Simulation summary

Crystal; Space group; System; Functional; Remark; Bader charge of N (ground state) [e]; Change in the Bader charge of N (from the perfect crystal) [e]
beta-Si3N4; P63/m; Hf on Si's site next to a vacancy of N, charge -1, on the N site with 3 Si at 1.73 Å, atom: N with 2 Si at 1.68 to 1.69 Å and 1 Hf at 2.05 Å, 2.1 Å from the defect; r²SCAN; the vacancy's electrons may be shared out unevenly; -2.15; 0.16
hexagonal GaN; -; substitutional Zn on the Ga site complexed with a vacant N site (Zn_Ga–Vac_N), charge 0, atom: N with 3 Ga at 1.91 to 1.94 Å and 1 Zn at 1.97 Å, 2.0 Å from the defect; r²SCAN; the vacancy's electrons may be shared out unevenly; -1.59; 0.02